When Hg3Se2F2 [I213, no. 199] is calculated with r²SCAN, the non-SOC r2SCAN band gap is 2.09 eV.
When Cs2ZrF6 (caesium hexafluorozirconate) [P-3m1, no. 164] is calculated with r²SCAN, the non-SOC r2SCAN band gap is 7.70 eV.